zinc-blende GaAs, B_As defect by HSE06 -> nearest-neighbour distance dNN of B (neighbour: Ga), charge -1 2.09 Å, B displacement from the ideal lattice site, charge state -1 0.01 Å, nearest-neighbour distance dNN of B (neighbour: Ga), charge -2 2.09 Å, B displacement from the ideal lattice site, charge state -2 0.04 Å
wurtzite GaN [P6₃mc, no. 186], B_N defect by DD-RSH-CAM -> nearest-neighbour distance dNN of B (neighbour: Ga), charge -2 1.94 Å, B displacement from the ideal lattice site, charge state -2 0.01 Å